First-principles data

With sX-LDA, we obtain for LiCuGa2Se4 (space group I-42m) a cell volume per atom of 22 Å^3/atom.